Crystal & Space group & Method & Result & experiment \\
\hline
orthorhombic KCoO$_2$ & Pna2$_1$ & r2SCAN+U & crystallographic density D$_x$ 3.54 g/cm³; E$_{compound}$ − E$_{competing}$ phases 25 meV per atom & KCoO2 (tetragonal, P4/nmm): density 3.65 g/cm³ (powder, directly measured, not X-ray density) \\
RbGdSe2 & R-3m & PBE & crystallographic density D$_x$ 5.22 g/cm³; E$_{compound}$ − E$_{competing}$ phases -165 meV per atom; cohesive energy (E$_{coh}$) 4.18 eV per atom & - \\
trigonal ZnAl$_3$ZrN$_5$ & P3m1 & r2SCAN & crystallographic density D$_x$ 4.48 g/cm³; E$_{compound}$ − E$_{competing}$ phases 162 meV per atom; cohesive energy (E$_{coh}$) 5.45 eV per atom & - \\
orthorhombic TcAl$_6$ & Cmcm & r2SCAN & crystallographic density D$_x$ 3.88 g/cm³; E$_{compound}$ − E$_{competing}$ phases 14 meV per atom; cohesive energy (E$_{coh}$) 4.25 eV per atom; DOS(E$_F$) 0.22 per eV per atom & density 3.83 g/cm³ (X-ray) \\